Calculated properties

Within HSE, wurtzite AlN co-doped with Zn (25% of cation sites) and Mo (8.33% of cation sites) (fully relaxed, single Al₃₂Zn₁₂Mo₄N₄₈ SQS, single domain) (remark: not checked against measurements) is found to have an e33 of 1.25 C/m2, an e31 of -0.35 C/m2, an e15 of -0.22 C/m2 and an e31,f of -0.76 C/m2.